1. low-density a-InGaZnO4 (ρ = 5.24 g/cm³), O atom (bonded to 1 In and 2 Ga; 3.10 Å from the defect) at interstitial H (charge +1; as a hydroxyl; nearest metals Ga at 2.4 Å, Ga at 2.5 Å, Ga at 2.5 Å, Ga at 2.6 Å and Zn at 2.8 Å): r²SCAN (remark: such values missed their lab check; a learned potential made the glass; the sign means little, as η is near 1) ¹⁷O quadrupolar coupling constant C_Q 4.36 MHz, η_Q 0.97